Simulation summary

ordered KAl0.5In0.5Sb (Cm, No. 8), superlattice period 1 + 1 by HSE06 → electron effective mass m* 0.19 m₀
GeSeS (Pc, No. 7), superlattice period 1 + 1 by LDA → electron effective mass m* 0.72 m₀
SnPbMg2Se2Te2 (P3m1, No. 156), superlattice period 1 + 1 by GLLB-SC (remark: doubtful) → electron effective mass m* 0.38 m₀
RbCsKCu3P2 (R-3m, No. 166), superlattice period 2 + 2 by HSE06 → electron effective mass m* 0.48 m₀
tetragonal BaO2 (I4/mmm) by HSE06 → electron effective mass m* 0.56 m₀
SnPbBiSbO4Cl2 (Cm, No. 8), superlattice period 2 + 2 by LAK → electron effective mass m* 0.43 m₀
cristobalite-type germania (P41212, No. 92) by r²SCAN → electron effective mass m* 0.44 m₀
KCuC2 (P4/mmm) by HSE06 → electron effective mass m* 0.57 m₀
cesium thallium nickel selenide (CsTlNiSe2) (Imm2, No. 44) by r²SCAN+rVV10 → electron effective mass m* 0.61 m₀
ordered Ba0.5Sr0.5Se2Te (P21, No. 4), superlattice period 2 + 2 by r²SCAN → electron effective mass m* 0.77 m₀
zinc hafnium oxide (ZnHfO3) (R3c, No. 161) by MS-B86bl → electron effective mass m* 0.39 m₀
ordered K0.5Rb0.5CuC2 (P4/mmm, No. 123), superlattice period 2 + 2 by HSE06 (remark: doubtful) → electron effective mass m* 0.67 m₀
Cd2MgSe2Te (Imm2) by MS2 → electron effective mass m* 0.14 m₀
Rb2KCu3AsP (R3m, No. 160) by LDA → electron effective mass m* 0.47 m₀
Cs6TeSe5 (P31m, No. 157) by mBJ (remark: doubtful) → electron effective mass m* 0.52 m₀
ordered LiTa0.5Nb0.5O2 (P-3m1, No. 164), superlattice period 2 + 2 by r²SCAN → electron effective mass m* 2.17 m₀
SrCu2O2 (I41/amd) by rSCAN (remark: doubtful: the result may owe much to the strain of another method's geometry) → electron effective mass m* 1.26 m₀
rubidium silver gold carbide (Rb2AgAuC4) (Pmmm, No. 47), superlattice period 1 + 1 by PBEsol → electron effective mass m* 0.34 m₀
ordered MgSe0.5S0.5 (Pca21, No. 29), superlattice period 2 + 2 by GLLB-SC → electron effective mass m* 0.27 m₀
MgTiO3 (magnesium metatitanate) (Cmcm, No. 63) by PBEsol → electron effective mass m* 1.11 m₀
CdSiP2 (cadmium silicon phosphide) (I-42d, No. 122) by LMBJ → electron effective mass m* 0.37 m₀
Mg2Cd2SSe3 (Cm) by HLE16 → electron effective mass m* 0.25 m₀
CuAlBr4 (copper(I) tetrabromoaluminate) (I-4, No. 82) by PBEsol → electron effective mass m* 0.33 m₀
Cs2AuCuTeSe (Cm, No. 8), superlattice period 1 + 1 by r²SCAN+D4 → electron effective mass m* 0.35 m₀
In2H2SeS (P1, No. 1), superlattice period 1 + 1 by rev-vdW-DF2 → electron effective mass m* 0.27 m₀
InBiV2O8 (P2/c), 2 + 2 superlattice by MS0 → electron effective mass m* 1.45 m₀
magnesium phosphide (MgP2) (I4122, No. 98) by SG4 → electron effective mass m* 0.19 m₀
tetragonal zirconium dioxide by PBEsol+SOC → electron effective mass m* 0.76 m₀
ordered GaP0.5Sb0.25As0.25 (Cm, No. 8), superlattice period 1 + 1 by r²SCAN → electron effective mass m* 0.09 m₀
ordered TlAgSe0.5S0.5 (P4mm, No. 99), superlattice period 1 + 1 by LDA (remark: doubtful: the gap is so narrow that the bands may be inverted) → electron effective mass m* 0.14 m₀
ordered Ba0.5Ca0.5O2 (Cmmm, No. 65), superlattice period 1 + 1 by HSE06 → electron effective mass m* 0.64 m₀
ordered Sr0.5Ca0.5AgAs (P-3m1, No. 164) by HSE06 → electron effective mass m* 0.04 m₀